Calculations on a surface Hf atom (bonded to 6 O, and to Cl of the adsorbate; 3.3 Å below the adsorbate-free surface's top heavy atom) beside intact adsorbed SiMe3Cl on amorphous HfO₂ bearing 6.7 OH groups per square nanometer (coverage 0.84 per nm²) with r2SCAN ΔSCF on r2SCAN+rVV10 geometries (remark: its lab check passed, but had no case like this; one small patch, and a learned potential made the glass; its calibration, in a metal, may not carry over; less sure for a transition metal in a compound) yield a core-level Hf 4f7/2 binding energy (from the vacuum level of the adsorbate-free surface, calibrated to one measured line) of 20.79 eV.